V_O + N near the interface of a-SiO₂ on a-InGaZnO₄ (model 2), distance from interface 1 into the amorphous InGaZnO₄: 0.5 Å by hybrid DFT (HSE06) (remark: one site in one model; this method missed its lab check) → isotropic hyperfine coupling constant A_iso of the 14N nucleus with the most spin density, charge state +4 40.8 MHz